Computed values

| crystal | case | theory | remark | result |
|---|---|---|---|---|
| Mo(NH)Cl$_{3}$* dissociation to Mo(NH)Cl$_{2}$* and Cl* on the Mo/N termination of β-Mo$_{2}$N(001) | - | r2SCAN+rVV10//rev-vdW-DF2 | the same calculation in rev-vdW-DF2 missed its lab check; the program warned about an electronic state | forward activation barrier from the adsorbed reactant 0.46 eV |
| gaseous TeOF3 | name: trifluorooxotellurium | ωB97M-V//ωB97X-D3(BJ) | - | change in anion energy upon geometry optimization from the neutral structure -1.02 eV |